Simulation summary

cubic zirconium nitride ZrN (Fm3̄m) (stretched along [211], otherwise unconstrained) was studied in DFT-PBEsol, where its true stress at 15% tensile strain equals 36.8 GPa, its true stress at 17.5% tensile strain equals 37.0 GPa and its true stress at 20% tensile strain equals 35.7 GPa. tetragonal Ru-Al compound Ru₂Al₃ (I4/mmm) (Os₂Al₃-type crystal, [110] tensile test, cell otherwise free to relax) was studied in DFT-r2SCAN (remark: past the first instability in r2SCAN), where its true stress at 10% tensile strain equals 24.3 GPa, its true stress at 12.5% tensile strain equals 27.7 GPa, its true stress at 15% tensile strain equals 30.3 GPa, its true stress at 17.5% tensile strain equals 32.2 GPa, its true stress at 20% tensile strain equals 33.4 GPa and its true stress at 22.5% tensile strain equals 34.2 GPa. Within DFT-PBEsol, ordered Li-for-Mo substitution (1 per 16 Mo sites) in Mo (Im3̄m) (uncharged Mo₁₅Li ordered cell, symmetry Pm-3m, pulled along [100] under uniaxial stress) is found to have a true stress at 15% tensile strain of 25.5 GPa. Within DFT-r2SCAN, ordered Mn-for-Ga substitution (1 per 8 Ga sites) in gallium arsenide GaAs (F4̄3m) (F4̄3m Ga₇MnAs₈ cell, zero net charge, [111] tensile loading, transverse and shear stresses relaxed) is found to have a true stress at 15% tensile strain of 12.5 GPa, a true stress at 16.6% tensile strain of 12.6 GPa, a true stress at 17.5% tensile strain of 12.5 GPa, a true stress at 18.8% tensile strain of 12.2 GPa and a true stress at 20% tensile strain of 8.41 GPa. Within RPBE, cubic molybdenum silicide Mo₃Si (Pm3̄n) (Cr₃Si-type crystal, [100] tensile test, cell otherwise free to relax) is found to have a true stress at 1% tensile strain of 3.70 GPa, a true stress at 2.5% tensile strain of 8.72 GPa, a true stress at 5% tensile strain of 15.9 GPa, a true stress at 7.5% tensile strain of 21.5 GPa, a true stress at 10% tensile strain of 26.0 GPa and a true stress at 12.5% tensile strain of 29.4 GPa. Within RPBE, orthorhombic hafnium silicide HfSi₂ (Cmcm) (C49 phase (c < a < b setting), uniaxial tension along [001], lateral stresses relaxed) is found to have a true stress at 1% tensile strain of 2.11 GPa, a true stress at 2.5% tensile strain of 5.12 GPa, a true stress at 5% tensile strain of 9.34 GPa, a true stress at 7.5% tensile strain of 12.3 GPa and a true stress at 10% tensile strain of 14.7 GPa. Within RPBE, W (Pm-3n) (A15 structure, in tension along [110], other stresses relaxed) (remark: past the first instability in r2SCAN) is found to have a true stress at 17.5% tensile strain of 32.1 GPa, a true stress at 20% tensile strain of 32.7 GPa, a true stress at 22.5% tensile strain of 32.5 GPa and a true stress at 25% tensile strain of 31.7 GPa. Within RPBE, an ordered alloy with S on 1 of 16 Ru sites in Ru (P63/mmc) (neutral Ru15S cell of symmetry Pm, in tension along [0001], other stresses relaxed) (remark: the cell distorts with no load, and only one orientation of that was followed) is found to have a true stress at 10.6% tensile strain of 25.9 GPa, a true stress at 11.2% tensile strain of 25.0 GPa and a true stress at 12.5% tensile strain of 22.4 GPa. Within RPBE, cubic BP (F4̄3m) (stretched along [111], otherwise unconstrained) is found to have a true stress at 1% tensile strain of 3.82 GPa, a true stress at 2.5% tensile strain of 9.18 GPa, a true stress at 5% tensile strain of 17.1 GPa, a true stress at 7.5% tensile strain of 23.6 GPa, a true stress at 10% tensile strain of 28.6 GPa and a true stress at 12.5% tensile strain of 31.9 GPa. cubic strontium fluoride SrF₂ (Fm3̄m) (CaF2-type, under uniaxial tensile stress along [100]) was studied in DFT-PBEsol, where its true stress at 15% tensile strain equals 14.9 GPa. Within RPBE, hexagonal tungsten carbide WC (P6̄m2) (WC-type phase, uniaxially strained normal to (101̄0), no Poisson relaxation) is found to have a true stress at 18% tensile strain of 67.3 GPa, a true stress at 21% tensile strain of 68.5 GPa and a true stress at 24% tensile strain of 67.0 GPa. Within DFT-PBEsol, cubic potassium tantalum oxide KTaO₃ (Pm3̄m) (cubic perovskite, uniaxial tensile stress along [100], all other stress components zero) (remark: past the first instability in r2SCAN) is found to have a true stress at 15% tensile strain of 30.7 GPa, a true stress at 17.5% tensile strain of 31.9 GPa, a true stress at 20% tensile strain of 32.4 GPa, a true stress at 22.5% tensile strain of 32.5 GPa, a true stress at 25% tensile strain of 32.2 GPa and a true stress at 27.5% tensile strain of 31.6 GPa. ZrSi2 (Cmcm) (C49 structure, axes c < a < b, in tension along [001], other stresses relaxed) was studied in DFT-r2SCAN, where its true stress at 1% tensile strain equals 2.51 GPa, its true stress at 2.5% tensile strain equals 6.13 GPa, its true stress at 5% tensile strain equals 11.6 GPa and its true stress at 7.5% tensile strain equals 15.5 GPa. cubic Co-Al compound CoAl (Pm3̄m) (strained along the (100) plane normal, no lateral cell relaxation) was studied in DFT-r2SCAN (remark: run without spin, though a magnetic state lies lower at the highest stress; past the first instability in r2SCAN), where its true stress at 30% tensile strain equals 35.9 GPa, its true stress at 33% tensile strain equals 36.9 GPa, its true stress at 36% tensile strain equals 37.9 GPa, its true stress at 39% tensile strain equals 38.7 GPa, its true stress at 42% tensile strain equals 39.5 GPa and its true stress at 45% tensile strain equals 40.3 GPa. Within RPBE, ordered Al-for-Cu substitution (1 per 16 Cu sites) in Cu (Fm3̄m) (charge-neutral Cu₁₅Al supercell (Im-3m) under uniaxial tensile stress along [110]) is found to have a true stress at 1% tensile strain of 1.19 GPa, a true stress at 2.5% tensile strain of 2.50 GPa, a true stress at 5% tensile strain of 3.90 GPa, a true stress at 6.2% tensile strain of 4.23 GPa, a true stress at 7.5% tensile strain of 4.27 GPa and a true stress at 8.1% tensile strain of 4.22 GPa. Within DFT-r2SCAN, cubic ruthenium silicide RuSi (Pm3̄m) (strained along the (111) plane normal, no lateral cell relaxation) (remark: past the first instability in r2SCAN) is found to have a true stress at 63% tensile strain of 33.6 GPa, a true stress at 66% tensile strain of 33.5 GPa, a true stress at 69% tensile strain of 33.4 GPa and a true stress at 72% tensile strain of 33.2 GPa.